Simulation summary

clean TiN(100), Cl atom (bonded to Ta) of intact adsorbed TaCl5, surface coverage 0.86 nm⁻² | PBEsol ΔSCF on r2SCAN+rVV10 geometries (remark: not checked against measurements; a charge-transfer final state, so the main line may lie higher) | core-level Cl 2p3/2 binding-energy shift (relative to Cl bonded to Ta in gaseous TaCl5, a mean over 5 such atoms, after adding the adsorbate-free surface's work function) -5.07 eV
hydroxylated anatase TiO₂(001) slab with 4.7 terminally bound OH per nm² of surface, Cl atom (bonded to Mo; accepting an H bond from O; one of 4 alike) of intact adsorbed MoOCl4, surface coverage 0.78 nm⁻² | HSE06 ΔSCF on r2SCAN+rVV10 geometries (remark: not checked against measurements; the real surface's full reconstruction is left out) | core-level Cl 2p3/2 binding-energy shift (relative to Cl bonded to Mo in gaseous MoOCl4) -1.38 eV
F-terminated monoclinic HfO₂(001) (7.6 bridging F/nm²), Cl atom (bonded to Hf of the surface) of reacted SiCl4 (split into Cl3Si (on Hf and O) and Cl (on Hf)), surface coverage 0.95 nm⁻² | PBEsol ΔSCF on r2SCAN+rVV10 geometries (remark: not checked against measurements; one of several forms of this termination; the surface is metastable, as it has a lower form; other products may be lower) | core-level Cl 2p3/2 binding-energy shift (relative to Cl bonded to Si in gaseous SiCl4) -3.00 eV
(111)-oriented CoSi₂ with a bare surface ending in the atomic planes Si, Co, Si, Cl atom (in Cl3Nb; bonded to Nb, and to Si of the surface; one of 2 alike) of reacted NbCl5 (split into Cl3Nb (on Co and Si) and 2 × Cl (on Si)), surface coverage 0.91 nm⁻² | RPBE ΔSCF on r2SCAN+rVV10 geometries (remark: not checked against measurements; other products may be lower) | core-level Cl 2p3/2 binding-energy shift (relative to Cl bonded to Nb in gaseous NbCl5, a mean over 5 such atoms, after adding the adsorbate-free surface's work function) -2.14 eV
α-cristobalite SiO2(101) with 4.9 single silanols per nm², Cl atom (bonded to W; one of 2 alike) of intact adsorbed WO2Cl2, coverage 0.61 per nm² | r2SCAN ΔSCF on r2SCAN+rVV10 geometries (remark: not checked against measurements) | core-level Cl 2p3/2 binding-energy shift (relative to Cl bonded to W in gaseous WO2Cl2) -1.19 eV | initial-state part of the Cl 2p3/2 shift (relative to Cl bonded to W in gaseous WO2Cl2) -0.39 eV | final-state (screening) part of the Cl 2p3/2 shift (relative to Cl bonded to W in gaseous WO2Cl2) -0.80 eV
clean GaN(10-10), Cl atom (bonded to Al, and to Ga of the surface; one of 2 alike) of intact adsorbed AlCl3, surface coverage 1.01 nm⁻² | r2SCAN ΔSCF on r2SCAN+rVV10 geometries (remark: not checked against measurements; at best metastable, as a reacted form is lower) | core-level Cl 2p3/2 binding-energy shift (relative to Cl bonded to Al in gaseous AlCl3) -2.40 eV | initial-state part of the Cl 2p3/2 shift (relative to Cl bonded to Al in gaseous AlCl3) -0.42 eV | final-state (screening) part of the Cl 2p3/2 shift (relative to Cl bonded to Al in gaseous AlCl3) -1.98 eV
pristine Si₀.₅Ge₀.₅(100) with buckled dimers in a p(2×2) arrangement, Cl atom (bonded to Zr, and to Si of the surface; one of 2 alike) of intact adsorbed ZrCl4, surface coverage 0.82 nm⁻² | PBEsol ΔSCF on r2SCAN+rVV10 geometries (remark: not checked against measurements; one random arrangement of the alloy) | core-level Cl 2p3/2 binding-energy shift (relative to Cl bonded to Zr in gaseous ZrCl4) -1.49 eV
(111)-oriented bixbyite In₂O₃ with a bare surface, Cl atom (bonded to Hf; one of 3 alike) of intact adsorbed HfCl4, surface coverage 0.56 nm⁻² | HSE06 ΔSCF on r2SCAN+rVV10 geometries (remark: not checked against measurements; partly dissociated, with a bond stretched by over 18%; at best metastable, as a reacted form is lower) | core-level Cl 2p3/2 binding-energy shift (relative to Cl bonded to Hf in gaseous HfCl4) -2.33 eV
bare Ta(110) slab, Cl atom (bonded to 3 Ta of the surface; one of 2 alike) of reacted SiH2Cl2 (split into SiH (on Ta), H (on Ta) and 2 × Cl (on Ta)), surface coverage 0.81 nm⁻² | PBEsol ΔSCF on r2SCAN+rVV10 geometries (remark: not checked against measurements; other products may be lower) | core-level Cl 2p3/2 binding-energy shift (relative to Cl bonded to Si in gaseous SiH2Cl2, after adding the adsorbate-free surface's work function) -2.03 eV
amorphous InGaZnO₄ surface at a coverage of 6.9 OH per nm², Cl atom (in Cl4Ta; bonded to Ta, and to In of the surface) of reacted TaCl5 (split into Cl4Ta (on In and O) and Cl (on Ga)), surface coverage 0.86 nm⁻² | HSE06 ΔSCF on r2SCAN+rVV10 geometries (remark: not checked against measurements; one small patch, and a learned potential made the glass; the surface is metastable, as it has a lower form; other products may be lower) | core-level Cl 2p3/2 binding-energy shift (relative to Cl bonded to Ta in gaseous TaCl5, a mean over 5 such atoms) -2.54 eV
hydroxyl-terminated hexagonal La₂O₃(0001) with a surface OH density of 10.0 nm⁻², Cl atom (in Cl2HSi; bonded to Si; accepting an H bond from O; one of 2 alike) of reacted SiHCl3 (split into Cl2HSi (on O) and Cl (on La)), surface coverage 0.83 nm⁻² | HSE06 ΔSCF on r2SCAN+rVV10 geometries (remark: not checked against measurements; one of several forms of this termination; the surface is metastable, as it has a lower form; other products may be lower; a little less sure, as it converged slowly) | core-level Cl 2p3/2 binding-energy shift (relative to Cl bonded to Si in gaseous SiHCl3) -2.58 eV
clean AlN(10-10), Cl atom (in Cl4Si2; bonded to Si; one of 2 alike) of reacted Si2Cl6 (split into Cl4Si2 (on Al and N) and 2 × Cl (on Al)), surface coverage 1.08 nm⁻² | r2SCAN ΔSCF on r2SCAN+rVV10 geometries (remark: not checked against measurements; other products may be lower) | core-level Cl 2p3/2 binding-energy shift (relative to Cl bonded to Si in gaseous Si2Cl6) -1.44 eV | initial-state part of the Cl 2p3/2 shift (relative to Cl bonded to Si in gaseous Si2Cl6) -0.28 eV | final-state (screening) part of the Cl 2p3/2 shift (relative to Cl bonded to Si in gaseous Si2Cl6) -1.16 eV